First-principles data

Crystal  Space group  Case  Functional  Remark  E_surf [J/m²]
Mg2CdZnSe4  Cm  (010) surface, 6.3 Å film  HSE06 hybrid DFT  -  0.39
(110) Ta2MoGa surface  P4/mmm  7.0-Å-thick slab  HSE06 hybrid DFT  doubtful: it includes the strain energy of another functional's geometry  2.32
(11-20) BaZrO3 surface  R-3c  5.9-Å-thick slab  PET-OMAD-S (machine-learned potential)  -  1.05
(11-20) Pd2Cu7 surface  P-31m  6.8-Å-thick slab  MACE-MPA-0 (machine-learned potential)  -  1.44
MnFe2Ni  P-6m2  (11-20) surface, 7.3 Å film  MEAM (force field)  -  2.01
(001) K2TeBr4I2 surface  C2/m  6.4-Å-thick slab  HSE06 hybrid DFT  -  0.04
(11-20) MgSc2N surface  P63/mmc  8.0-Å-thick slab  r2SCAN+D3(BJ)-ATM  doubtful: it includes the strain energy of another functional's geometry  1.53
(010) MgHg4SeTe4 surface  Imm2  9.1-Å-thick slab  r2SCAN meta-GGA  -  0.20
UCoP2  P4/nmm  (100) surface, 3.6 Å film  r2SCAN meta-GGA  doubtful  1.39
PtAgBi2  P-3m1  (10-10) surface, 3.8 Å film  DFT (PBEsol)  -  0.53
(100) BaSr4Ca8 surface  C2/m  6.3-Å-thick slab  DFT-LDA  doubtful: it includes the strain energy of another functional's geometry  0.76
(001) Co3Ni surface  Pmmn  12.8-Å-thick slab  EAM (force field)  -  2.79
(110) RuIr4Co3 surface  P4/mmm  3.7-Å-thick slab  PET-OMat-S (machine-learned potential)  -  2.80
(001) CrCo surface  Pmma  17.2-Å-thick slab  DFT-LDA  doubtful: it includes the strain energy of another functional's geometry  3.56
(10-10) AgAlS2 surface  R-3m  10.1-Å-thick slab  r2SCAN meta-GGA  -  1.12
(10-11) HfNi6Ge6 surface  P6/mmm  11.4-Å-thick slab  DFT (PBEsol)  -  1.48
(11-20) 2H-AlP surface  -  3.9-Å-thick slab  r2SCAN meta-GGA  -  0.80
(11-20) BaPdZn2 surface  R3m  4.4-Å-thick slab  r2SCAN+SOC  doubtful: it includes the strain energy of another functional's geometry  0.75
(010) La5Sn2Ge surface  Pbam  19.0-Å-thick slab  r2SCAN meta-GGA  -  0.93
(100) Y5Bi4Se surface  I4/m  14.5-Å-thick slab  HSE06 hybrid DFT  doubtful: it includes the strain energy of another functional's geometry  0.72
(11-20) Mg2Pd3Sb surface  P-3m1  6.8-Å-thick slab  r2SCAN+D3(BJ)  -  1.26
(11-20) SrAg2Te2 surface  P-3m1  11.6-Å-thick slab  vdW-DF-C09  doubtful: it includes the strain energy of another functional's geometry  0.56
Ba3GeO  Pnma  (100) surface, 7.5 Å film  HSE06 hybrid DFT  doubtful: it includes the strain energy of another functional's geometry  0.36
(100) Ta2PtPd4 surface  C2/m  4.4-Å-thick slab  r2SCAN+rVV10+SOC  doubtful: it includes the strain energy of another functional's geometry  2.54
(010) Cs2SrSn2Se4 surface  C2/m  6.3-Å-thick slab  HSE06 hybrid DFT  doubtful: the cells may differ in a second way, such as a distortion that only some of them made, so their differences needn't come from the stated change  0.31
(11-20) LaYCu2Si2 surface  P-3m1  6.2-Å-thick slab  DFT (PBEsol)  doubtful: the cells may differ in a second way, such as a distortion that only some of them made, so their differences needn't come from the stated change  1.68
(10-10) Ag2Cr2TiSe6 surface  P-31m  5.4-Å-thick slab  DFT (PBEsol)  -  0.64
(100) Ba2SrGe6 surface  Immm  4.7-Å-thick slab  r2SCAN meta-GGA  -  0.65
Ni5Al  P-62m  (10-10) surface, 11.2 Å film  HISS  doubtful: it includes the strain energy of another functional's geometry  1.20
(100) Ti3Sn2N5 surface  C2/m  5.0-Å-thick slab  r2SCAN meta-GGA  doubtful: it includes the strain energy of another functional's geometry  0.03
(100) AgCuTl2Cl6 surface  I4/mmm  6.9-Å-thick slab  DFT-LDA  doubtful: it includes the strain energy of another functional's geometry  0.30
RbY2TlS4  P-6m2  (11-20) surface, 8.0 Å film  MACE-MPA-0 (machine-learned potential)  -  0.56